Task: estimate the r2SCAN+rVV10 with HSE06 band edges result for the point defect V_O in monoclinic Pd(NO₃)₂ (palladium nitrate) (#14) (site 4e at 0.33 0.19 0.96).
Answer: free-to-bound emission linewidth at 300 K (hole capture in charge state -1) 0.36 eV

Task: estimate the r2SCAN+rVV10 with HSE06 band edges result for the point defect Siᵢ in monoclinic SiSe₂ (silicon diselenide) (#14).
Answer: photoluminescence linewidth at 300 K for recombination of a conduction-band electron with the defect in charge state +1 0.34 eV